Simulation summary

With MS-PBEl, we obtain for Se substituting for P (Se_P) (site 1 of 3) in indium gallium phosphide (In3Ga2P5) (space group C2) (1 out of 15) (remark: doubtful: it includes the strain energy of another functional's geometry) a ΔE_sub of 0.71 eV.